DFT results

When initially bare W(110), after adsorbing 21.2 H per nm² (0.85 nm² cell) is calculated with r2SCAN+rVV10 (remark: from a provisional projection), the initial mean ICOHP of intact W–W backbonds, surface W later bonded to 4 added H is -2.60 eV and the final-state average ICOHP of the unbroken back bonds to W of surface W atoms having 4 added H neighbours is -2.15 eV.